Computed values

Compound, Case, Theory, Remark, Result
a bilayer of α-In2Se3-type Al2Se3 (fourfold side down) in AbBcA BaAcB stacking, "sites lettered from the bottom, anions in capitals", LDA, "not checked against measurements; rough, as the gap is nearly or fully closed", interlayer distance between facing atomic planes 3.163 Å; ΔV (top vacuum − bottom vacuum) -3257.6 mV; rigid-layer shear (C) mode frequency 13.7 cm^-1; interlayer breathing frequency ω_LB in the rigid-layer model 25.7 cm^-1
a bilayer of SnSSe (S-Sn-Se from the bottom) on PtSe2 in AbC AbC stacking, "sites lettered from the bottom, anions in capitals, strained to a common lattice", LDA, "not checked against measurements; rough, as the gap is nearly or fully closed", interlayer distance between facing atomic planes 2.431 Å; ΔV (top vacuum − bottom vacuum) 259.5 mV; rigid-layer shear (C) mode frequency 29.1 cm^-1; interlayer breathing frequency ω_LB in the rigid-layer model 30.4 cm^-1
a bilayer of GaSe-type GaInS2 (S-Ga-In-S from the bottom) on GaSe-type GaInS2 (S-In-Ga-S from the bottom) in AbbA BccB stacking, "sites lettered from the bottom, anions in capitals", r2SCAN+rVV10, not checked against measurements, interlayer distance between facing atomic planes 3.126 Å; ΔV (top vacuum − bottom vacuum) -0.2 mV; rigid-layer shear (C) mode frequency 15.9 cm^-1; interlayer breathing frequency ω_LB in the rigid-layer model 27.6 cm^-1; mean on-site electrostatic potential of the top layer with respect to that of the bottom layer -0.8 mV; 2D electron density lost by the bottom layer to the top layer 0.41 ×10¹² cm⁻²
bilayer of H-WSTe (S-W-Te from the bottom) on H-WSTe (Te-W-S from the bottom) in AbA BaB stacking, "stacking notation starts at the bottom, capitals mark anions", rev-vdW-DF2, not checked against measurements; sensitive to the choice of valence shells, interlayer distance between facing atomic planes 3.028 Å